DFT results

* trigonal tellurium (P3$_2$21): DFT-PBEsol lattice parameter along the a axis 4.321 angstrom, length of lattice vector c 5.945 angstrom [experiment: a = 4.46, c = 5.93 Å (A8)]
* monoclinic ordered Ge$_{0.1875}$Si$_{0.8125}$ (Cm), phosphorus-for-silicon substitution (P$_{Si}$) (site 6 of 13), substitution level 1/26: DFT-PBE lattice parameter along the a axis 25.37 angstrom, b 3.907 angstrom, length of lattice vector c 6.754 angstrom, average distance from the dopant site to its 4 nearest neighbors 2.369 angstrom, relative variation of the volume per atom -0.714 %
* CdZn4Se5 (R3m): DFT-PBEsol lattice parameter along the a axis 4.041 angstrom, length of lattice vector c 49.84 angstrom, theoretical density 5.432 g cm⁻³, average nearest-neighbor distance 2.455 angstrom, minimum interatomic distance 2.432 angstrom
* orthorhombic MoW$_2$Ge$_2$Si$_4$ (Fmm2): DFT (r2SCAN) lattice parameter along the a axis 4.597 angstrom, b 7.932 angstrom, length of lattice vector c 13.78 angstrom
* tetragonal WSi2 (I4/mmm), Mn substituting for W, 1 in 9: DFT-PBE lattice parameter along the a axis 3.218 angstrom, length of lattice vector c 7.829 angstrom, average distance from the dopant site to its 10 nearest neighbors 2.587 angstrom, relative variation of the volume per atom -1.213 %
* hexagonal ordered W$_{0.25}$Mo$_{0.75}$Se$_2$ (P-6m2): PBE+D3(BJ) lattice parameter along the a axis 3.279 angstrom, length of lattice vector c 25.50 angstrom
* triclinic GeCSi$_{10}$ (P1): DFT-PBE lattice parameter along the a axis 3.780 angstrom, b 7.534 angstrom, length of lattice vector c 8.398 angstrom
* orthorhombic AlGaInAs$_3$ (Imm2): DFT-PBEsol lattice parameter along the a axis 4.103 angstrom, b 4.111 angstrom, length of lattice vector c 17.43 angstrom
* aluminium antimonide, (11-20)-oriented film, thickness: approx. 11 Å: DFT-PBEsol lattice parameter along the a axis 7.159 angstrom, b 7.533 angstrom, average nearest-neighbor distance 2.645 angstrom, separation of the outermost nuclei along the surface normal 9.112 angstrom
* HfZrCO (R3m), N substituting for O, 1 in 7: DFT-PBEsol lattice parameter along the a axis 3.240 angstrom, length of lattice vector c 16.04 angstrom, average distance from the dopant site to its 6 nearest neighbors 2.305 angstrom, relative variation of the volume per atom -0.135 %
* rhombohedral Si$_2$CGe (R3m): DFT-PBEsol lattice parameter along the a axis 3.402 angstrom, length of lattice vector c 35.85 angstrom
* rhombohedral ordered GaP$_{0.5}$As$_{0.5}$ (R3m), silicon-for-phosphorus substitution (Si$_{P}$) (site 1 of 2), x_Si = 12.5%: DFT-PBEsol lattice parameter along the a axis 3.923 angstrom, length of lattice vector c 38.63 angstrom, average distance from the dopant site to its 4 nearest neighbors 2.372 angstrom, relative variation of the volume per atom 0.497 %
* triclinic dirubidium molybdate (P-1): DFT-PBEsol lattice parameter along the a axis 6.220 angstrom, b 7.099 angstrom, length of lattice vector c 7.819 angstrom
* orthorhombic dipalladium silicide (Pnma): DFT (r2SCAN) lattice parameter along the a axis 6.302 angstrom, b 3.695 angstrom, length of lattice vector c 7.320 angstrom
* HfReSi (P-62m), Ga substituting for Si (9-fold site), 11.1% Ga: DFT (r2SCAN) lattice parameter along the a axis 6.955 angstrom, length of lattice vector c 3.375 angstrom, average distance from the dopant site to its 9 nearest neighbors 2.707 angstrom, relative variation of the volume per atom 0.514 %
* orthorhombic distrontium copper trioxide (Immm), yttrium-for-strontium substitution (Y$_{Sr}$), x_Y = 10%: DFT-PBEsol lattice parameter along the a axis 3.439 angstrom, b 3.902 angstrom, length of lattice vector c 12.52 angstrom, average distance from the dopant site to its 7 nearest neighbors 2.394 angstrom, relative variation of the volume per atom -1.380 %
* alpha-cristobalite silicon dioxide (P4$_3$2$_1$2): DFT (LDA) lattice parameter along the a axis 4.957 angstrom, length of lattice vector c 6.885 angstrom, theoretical density 2.359 g cm⁻³, average nearest-neighbor distance 1.613 angstrom, minimum interatomic distance 1.613 angstrom [experiment: a = 4.978, c = 6.948 Å (α-cristobalite), density = 2.26 g/cm³ (cristobalite, X-ray density, phase in fly ash sintered at 1200 C, X-ray diffraction)]
* trigonal NiCo$_2$Si$_6$ (P-3m1): DFT-PBEsol lattice parameter along the a axis 3.782 angstrom, length of lattice vector c 9.212 angstrom, theoretical density 5.021 g cm⁻³, average nearest-neighbor distance 2.289 angstrom, minimum interatomic distance 2.269 angstrom
* tetragonal Cu$_5$Lu (I-4m2), yttrium-for-lutetium substitution (Y$_{Lu}$), 1-in-4 doping, with -2% equibiaxial strain parallel to (001): DFT-PBEsol lattice parameter along the a axis 4.776 angstrom, length of lattice vector c 7.030 angstrom, average distance from the dopant site to its 16 nearest neighbors 2.894 angstrom, relative variation of the volume per atom 0.512 %
* orthorhombic ordered NiGe$_{0.5}$Si$_{0.5}$ (Pmn2$_1$): DFT-PBE lattice parameter along the a axis 3.399 angstrom, b 5.326 angstrom, length of lattice vector c 5.735 angstrom, theoretical density 6.976 g cm⁻³, average nearest-neighbor distance 2.322 angstrom, minimum interatomic distance 2.279 angstrom
* cubic SnAuNi$_2$ (Fm-3m): DFT-PBE lattice parameter along the a axis 6.203 angstrom, theoretical density 12.05 g cm⁻³, average nearest-neighbor distance 2.686 angstrom, minimum interatomic distance 2.686 angstrom
* trigonal AlBN$_2$ (P3m1), germanium-for-aluminum substitution (Ge$_{Al}$), substitution level 1/9: DFT-PBEsol lattice parameter along the a axis 2.843 angstrom, length of lattice vector c 4.713 angstrom, average distance from the dopant site to its 4 nearest neighbors 1.852 angstrom, relative variation of the volume per atom 0.473 %
* monoclinic WGeSi (C2/m): DFT-PBEsol lattice parameter along the a axis 8.643 angstrom, b 3.257 angstrom, length of lattice vector c 12.64 angstrom, theoretical density 11.11 g cm⁻³, average nearest-neighbor distance 2.621 angstrom, lattice parameter β (conventional cell) 107.1 °
* orthorhombic antimony tritelluride (Immm): DFT-PBEsol lattice parameter along the a axis 4.305 angstrom, b 6.238 angstrom, length of lattice vector c 22.79 angstrom
* tetragonal ScYN$_2$ (P4/mmm), carbon-for-nitrogen substitution (C$_{N}$) (next to 4 Sc and 2 Y), substitution level 1/16: DFT-PBEsol lattice parameter along the a axis 3.326 angstrom, length of lattice vector c 4.672 angstrom, average distance from the dopant site to its 6 nearest neighbors 2.364 angstrom, relative variation of the volume per atom 0.650 %
* tetragonal germanium oxide (I4$_1$/amd), sulfur-for-oxygen substitution (S$_{O}$), substitution level 1/20: DFT-PBEsol lattice parameter along the a axis 3.788 angstrom, length of lattice vector c 9.155 angstrom, average distance from the dopant site to its 3 nearest neighbors 2.219 angstrom, relative variation of the volume per atom 4.023 %
* cubic manganese metal (Fm-3m): DFT-PBE (remark: doubtful) lattice parameter along the a axis 3.503 angstrom, theoretical density 8.486 g cm⁻³, average nearest-neighbor distance 2.477 angstrom, minimum interatomic distance 2.477 angstrom [experiment: Mn (I-43m): density = 7.43 g/cm³]
* monoclinic IrTiSi$_2$ (P2$_1$/m): DFT-PBEsol lattice parameter along the a axis 4.642 angstrom, b 3.991 angstrom, length of lattice vector c 6.108 angstrom, theoretical density 8.815 g cm⁻³, average nearest-neighbor distance 2.427 angstrom, lattice parameter β (conventional cell) 99.50 °
* tetragonal CdMg$_2$PCl$_3$ (P4/mmm): DFT-PBE lattice parameter along the a axis 5.429 angstrom, length of lattice vector c 5.207 angstrom, theoretical density 3.228 g cm⁻³, average nearest-neighbor distance 2.619 angstrom, mean bond length at the Cl site for 4-fold coordination 2.678 angstrom
* monoclinic Si$_5$C$_3$Ge$_2$ (Cm): DFT-PBE lattice parameter along the a axis 11.17 angstrom, b 3.335 angstrom, length of lattice vector c 8.600 angstrom
* trigonal K$_9$Te$_3$H$_2$F (P-3m1), antimony-for-tellurium substitution (Sb$_{Te}$) (site 2 of 2), substitution level 1/6: DFT-PBEsol lattice parameter along the a axis 7.424 angstrom, length of lattice vector c 9.125 angstrom, average distance from the dopant site to its 12 nearest neighbors 3.736 angstrom, relative variation of the volume per atom 0.672 %
* cubic Ca$_3$CTe (Pm-3m), arsenic-for-tellurium substitution (As$_{Te}$), x_As = 12.5%: DFT-PBE lattice parameter along the a axis 5.004 angstrom, average distance from the dopant site to its 12 nearest neighbors 3.455 angstrom, relative variation of the volume per atom -1.158 %